DFT results

compound & symmetry & case & theory & remark & electron band mass [m_e] \\
\hline
TiSnPtS6 & R3 & - & r2SCAN+rVV10 & - & 1.21 \\
InGa5Se5S & Cm & sheet, 2 layers & rVV10 & - & 0.14 \\
Na2Li2PbSb2 & R-3m & - & r2SCAN & doubtful & 0.21 \\
Fr3HBr2 & P-3m1 & - & HSE06 & - & 0.43 \\
ordered GeS0.5Te0.5 & Pmc2_1 & atomically thin sheet, thickness 1 layer & HSE06 & - & 0.58 \\
SnGeS3 & P2_1/c & - & rVV10 & - & 0.76 \\
Cu3Sc2AlSiSe8 & P-4 & - & PBEsol & - & 0.54 \\
BaPbCa2SbBiS & I4mm & - & rSCAN & - & 0.32 \\
ordered Cd2Zr0.25Ti0.75O4 & P2 & - & PBEsol & - & 0.38 \\
Cd2In2O5 & R3m & - & r2SCAN+D3(BJ) & - & 0.14 \\
ZnSnGeO5 & C2/c & - & r2SCAN & - & 0.28 \\
ordered In0.25Ga0.75Se0.75S0.25 & Pm & - & rev-vdW-DF2 & - & 0.11 \\